First-principles data

SevenNet-0+D3(BJ) (machine-learned potential) predicts that a neutral native nitrogen interstitial (N_i) in c-Hf3N4 (28-atom supercell, N-rich conditions) has a defect formation enthalpy ΔH_f of 2.94 eV.

PBEsol predicts that ZrTi3Si4 [No. 47] has a V/N of 15.0 Å^3/atom.